Q: What does r2SCAN give for Na2Pb2S3 [C2/m] (+0.75% uniaxial strain along [001])?
A: The cell volume per atom is 28.8 Å^3/atom.

Q: What does PET-MAD-S 1.6 (machine-learned potential) give for KIF [I4/mmm]?
A: The cell volume per atom is 27.6 Å^3/atom.

Q: What does HSE06 give for VPbO2 [R-3m] (-2% uniaxial strain along [11-20])?
A: The cell volume per atom is 14.4 Å^3/atom.

Q: What does GFN1-xTB (tight binding) give for In2Ga2Al3As7 [R3m]?
A: The cell volume per atom is 23.3 Å^3/atom.

Q: What does PET-MAD-S 1.6 (machine-learned potential) give for NbTa2W3 [Amm2]?
A: The cell volume per atom is 16.9 Å^3/atom.

Task: estimate the HSE06 result for MgScZnSn [F-43m].
Answer: cell volume per atom 20.6 Å^3/atom

Task: estimate the TM result for Bi2AsSeS [C2/m].
Answer: cell volume per atom 26.2 Å^3/atom

Q: What does PBEsol give for NaICl2 [C2/c] (+2% (001) biaxial strain)?
A: The cell volume per atom is 30.8 Å^3/atom.